[r2SCAN meta-GGA] amorphous indium-gallium oxide (1:5 In:Ga), Ga atom (bonded to 4 O; 2.33 Å from the defect) at interstitial H (charge -1; as a hydroxyl; nearest metals Ga at 2.2 Å, Ga at 2.3 Å, Ga at 2.3 Å, Ga at 2.6 Å and Ga at 2.7 Å) (remark: such values missed their lab check; a learned potential made the glass; metals trap two of the electrons, and in HSE06 such forms are almost never as stable as charge +1; includes a lasting rearrangement of the glass): ⁷¹Ga quadrupolar coupling constant C_Q = -16.9 MHz, quadrupolar asymmetry parameter ηQ = 0.81